Computed values

At the HISS level, substitutional Ga on the Al site near the interface of Al2O3 on cation-terminated In0.5Ga0.5As(001) (6.0 Å into the amorphous Al2O3 from interface 2, the lower cation-terminated (001) face of In0.5Ga0.5As against Al2O3, at a site bonded to 5 O) (remark: one site in one model; shallow levels aren't counted) shows a q (E_VBM ≤ EF ≤ E_CBM, In0.5Ga0.5As) of 0.00 e.